{"formula": "NaBH4", "sg": "No. 137", "xc": "HSEsol", "isotropic shear modulus [GPa]": 12.0, "E (polycrystalline average) [GPa]": 30.4, "Poisson coefficient ν in the isotropic approximation": 0.273}